First-principles data

Crystal & Symmetry & Case & Theory & Remark & Result & expt. \\
\hline
ordered In0.75Ga0.25Te & P3m1 & Pb at the In position (Pb_In) (site 2 of 3), on 1 of 12 sublattice sites & PBE+D3(BJ) & doubtful: the moment doesn't fit the electron count, so bands are partly filled on this k-mesh & net spin moment of the cell 0.557 μB; largest spin moment on one atom 0.075 μB & - \\
Cd3Al2SnO8 & Cm & - & PBE & - & volume 12.8 Å³/atom & - \\
Bi3SbSe3Te3 & P1 & - & HSE06 & - & calculated widest gap near the Fermi level 0.602 eV; calculated gap between filled and empty levels 0.602 eV & - \\
Bi2TeSe2 & C2/m & freestanding sheet, 2 monolayers & PBE+D4 & - & ionization potential 5.33 eV & - \\
trigonal K2GeF6 & - & (10-10) surface plane, thickness t = 14.6 Å & HSE06@PBE & - & calculated band gap 8.31 eV & - \\
Li4GeO4 & Cmcm & - & LDA & - & calculated band gap 4.28 eV & - \\
WMo2Si6 & Immm & (010) surface plane, thickness t = 7.8 Å & PBEsol & - & mean distance to the nearest neighbour 2.525 Å; distance between the film's outermost nuclei 6.291 Å; shortest distance between two atoms 2.505 Å & - \\
ordered Ge0.5SiSn0.5C & I-4m2 & - & PBE & - & density of states within about 0.2 eV of the Fermi level 0.151 states/eV per atom & - \\
PbSbO2Br & I4mm & (100) surface plane, thickness t = 3.9 Å & PBE & - & electron affinity 3.10 eV & - \\
ordered Na0.5Li0.5NbO3 & R3 & N at the O position (N_O) (3-fold site), 16.7% N substitution & PBE & - & calculated widest gap near the Fermi level 1.096 eV; calculated gap between filled and empty levels 0.000 eV & - \\
WS2 & - & freestanding sheet & r2SCAN & - & calculated widest gap near the Fermi level 1.896 eV; calculated gap between filled and empty levels 1.896 eV & - \\
SnPbSTe & Cm & (010) surface plane, thickness t = 8.8 Å & r2SCAN & - & ionization potential 4.73 eV & - \\
ordered Sn0.5Ge0.5Se0.5Te0.5 & R3m & (11-20) surface plane, thickness t = 8.4 Å & r2SCAN & - & ionization potential 4.95 eV & - \\
ordered CdSe0.5Te0.5 & R3m & Sb at the Se position (Sb_Se), on 1 of 7 sublattice sites & r2SCAN & - & lattice constant a 4.530 Å; lattice constant c 21.89 Å; mean distance from the doped site to its 4 nearest neighbours 2.820 Å; change in volume per atom 1.291 % & - \\
AlGe10Si & P1 & pair in the far arrangement & optB88-vdW & doubtful: it includes the strain energy of another functional's geometry & interaction energy of the pair (negative for attraction) 0.136 eV & - \\
AgP2BiS6 & - & sheet & PBE & doubtful & electron affinity 4.18 eV & - \\
TlI & I4/mmm & Zn substituting for Tl, under +1% of biaxial strain in the (001) plane, 1 in 16 & PBE & - & lattice constant a 5.089 Å; lattice constant c 7.039 Å; mean distance from the doped site to its 6 nearest neighbours 3.480 Å; change in volume per atom -1.028 % & - \\
HfZr2N3 & Immm & - & PBEsol & - & volume 11.7 Å³/atom & - \\
ordered InTe0.5Se0.25S0.25 & Pm & freestanding sheet, 1L & PBE+D3(BJ) & - & calculated smallest direct gap 1.004 eV & - \\
HgZnS2 & Cm & neutral Zn vacancy, under +0.5% of biaxial strain in the (10-10) plane (on the ordered crystal's own axes), 32-atom cell & PBEsol & - & mean outward shift of the defect site's first shell of neighbours -0.020 Å; largest shift of a host atom 0.220 Å & - \\
rock-salt InN & - & - & PBE & - & lattice constant a 4.697 Å; density 8.259 g/cm³; mean distance to the nearest neighbour 2.348 Å; shortest distance between two atoms 2.348 Å & InN (P63mc): density = 6.88 g/cm³ \\
CaMg3H8 & Immm & - & PET-OMat-S (machine-learned potential) & - & shear modulus (Hill average) 20.50 GPa; Young's modulus (Hill average) 53.21 GPa; highest zone-centre vibration of the computed cell 1429 cm⁻¹; energy of mixing from MgH2 and CaH2 in the P42/mnm structure 12.66 meV/atom; Poisson's ratio (Hill average) 0.298; longitudinal speed of sound in a polycrystal 6.991 km/s & - \\
PdNiGeSi & Pmc21 & (010) surface plane, thickness t = 17.7 Å & PET-OMat-S (machine-learned potential) & - & surface energy 1.28 J/m2 & - \\
alpha-Li2O & - & (111) surface plane, thickness t = 21.4 Å & rigid-ion Morse (force field) & - & surface energy 0.65 J/m2 & - \\
GeSiN2O & P21 & (100) surface plane, thickness t = 19.2 Å & PBE+D3(BJ) & - & electron affinity 3.72 eV & - \\
MgNiO2 & R-3m & - & PBE & - & lattice constant a 3.012 Å; lattice constant c 14.42 Å; density 5.057 g/cm³; mean distance to the nearest neighbour 2.110 Å; shortest distance between two atoms 2.107 Å & - \\
HfSeTe & P3m1 & freestanding sheet, 1L & PBE+D3(BJ) & - & density of states within about 0.2 eV of the Fermi level 0.226 states/eV per atom & - \\
TlVO3 & Pbcm & (010) surface, 11.0 Å film & AM05 & - & ionization potential 6.63 eV & - \\
Ti2CrN3 & Immm & (010) surface plane, thickness t = 8.4 Å & PBEsol & doubtful: it includes the strain energy of another functional's geometry & surface energy 1.38 J/m2 & - \\
MoRu & P-6m2 & neutral Ru antisite on the Mo site (Ru_Mo), biaxial ε_∥ = +1.6% on (0001), 36 atoms/cell & PBE & - & density of states within about 0.4 eV of the Fermi level 0.982 states/eV per atom & - \\
spinel CdAl2S4 & Fd-3m & - & LDA & - & lattice constant a 10.18 Å; density 3.709 g/cm³; mean distance to the nearest neighbour 2.417 Å; mean distance from S to its 4 nearest neighbours 2.421 Å & a = 10.24 Å (spinel, high-pressure phase made at 4.5 GPa and 400 C), density = 3.65 g/cm³ (spinel, metastable high-pressure phase, X-ray density) \\
Mo6PtAl & Pm-3 & Cu at the Pt position (Cu_Pt), on 1 of 4 sublattice sites & r2SCAN & - & lattice constant a 4.961 Å; mean distance from the doped site to its 12 nearest neighbours 2.754 Å; change in volume per atom -0.690 % & - \\